{"compound": "W2Ni2BeB", "space_group": "Pmn21", "method": "DFT (r2SCAN)", "volume [Å^3/atom]": 11}
{"compound": "Ce3V2N7", "space_group": "I4/mmm", "method": "DFT (r2SCAN)", "volume [Å^3/atom]": 12}